{"compound": "self-supporting (101)-cut sheet of tetragonal anatase (I41/amd) TiO₂ made up of 4 layers of cations", "system": "2×1 cell, with 2 NH3 taken up on each face per 39 Å² cell", "method": "PBEsol on r2SCAN+rVV10 geometries", "remark": "not checked against measurements; these methods wrongly put other TiO2 phases below rutile", "total energy minus the energies of bulk rutile (P42/mnm) and isolated NH₃ at 0 K [meV per cation]": -102.4, "excess energy of the underlying bulk polymorph over bulk rutile (P42/mnm) [meV per cation]": -63.4}